Computed values

[DFT (r2SCAN)] SrCa2Ga4 (Immm) (remark: doubtful: the k-mesh, or the interpolation on it, may be too coarse): min. Ga–1NN distance = 2.510 Å